(100)-oriented t-hafnium oxide surface, 8.9 Å thin film by revPBE (remark: doubtful: it includes the strain energy of another functional's geometry) -> surface energy per unit area 1.21 J/m^2
Ge4MgO6Sn (Pmm2) by rVV10 -> average electron effective mass 0.46 m₀
(010)-oriented Ge2NiPt surface (P21/m), 3.6 Å thin film by r²SCAN -> work function 5.07 eV
Ge15Sn (Cm) by PBE -> a-axis length 15.27 Å, b 4.099 Å, c 14.21 Å
Co3Ir2 (Immm) by PBE -> volume 12.5 A^3/atom
FeSi-type cobalt monogermanide, silicon atom occupying a germanium lattice site, 1 out of 16 by PET-MAD-S 1.6 (machine-learned potential) -> energy of substitution -0.80 eV
delafossite PdCoO2 (R-3m) by LDA -> volume 9.8 A^3/atom
BHfNTi (R3m), selenium atom occupying a boron lattice site, dopant: Se, 14.3% by PBE -> a-axis length 3.253 Å, c 15.95 Å, mean dopant-site bond length (CN = 6) 2.525 Å, lattice volume change on a per-atom basis 4.020 %